DFT results

crystal	space group	theory	remark	alloy formation enthalpy from the R-3 parent compounds GaAlO3 and GaInO3 [meV/atom]
Ga2AlInO6	R3, No. 146	MACE-MPA-0 (machine-learned potential)	-	28.22
Ga4AlIn3O12	R3	GGA-PBEsol	doubtful: it includes the strain energy of another functional's geometry	24.75